At the r2SCAN+rVV10 level, cubic Mg$_{3}$CdSe$_{4}$ (P-43m) shows a shear modulus of 16 GPa and a Young's modulus of 44 GPa.
At the DFT-r2SCAN level, Cs4NiPtAs4 (C2/m) shows a formation energy of -0.6 eV per atom.
According to DFT-r2SCAN, hexagonal Ni$_{6}$RuZn (P-6m2) has a formation energy of 0.0 eV per atom.
At the DFT-r2SCAN level, a (001) slab of tetragonal CsYScThTe$_{2}$ (P4mm) (different surface termination) shows a surface energy of 0.5 J/m².
At the r2SCAN+rVV10 level, cubic Sc$_{4}$BiSb$_{3}$ (Pm-3m) shows a bulk modulus of 71 GPa.
At the DFT-r2SCAN level, a (12-38) slab of rhombohedral Ga$_{13}$SbAs$_{7}$P$_{7}$ (R3) shows a surface energy of 0.6 J/m².
According to r2SCAN+rVV10, trigonal Na$_{8}$Hf(SO$_{4}$)$_{6}$ (P-3) has a magnetic moment of 0.0 μB per atom.
At the DFT-HSE06 level, trigonal Zn$_{8}$Te$_{2}$Se$_{5}$S (P3m1) shows a calculated least direct gap of 1.30 eV and a calculated band gap with spin-orbit coupling of 0.99 eV.
At the DFT-r2SCAN level, orthorhombic NaPd$_{2}$PtSi$_{2}$ (Imm2) shows a volume of 16 Å³ per atom.
According to DFT-r2SCAN, HfNi2Cd3 (Fd-3m) has a volume of 17 Å³ per atom.
According to DD-r2SCANH with spin-orbit coupling, tetragonal K$_{2}$Zn$_{3}$H$_{8}$ (P4bm) has an excess of the least direct gap over the band gap by DD-r2SCANH of 0.18 eV.
At the r2SCAN+D4 level, AlTiTe3Cl (P2/m) shows a volume of 30 Å³ per atom.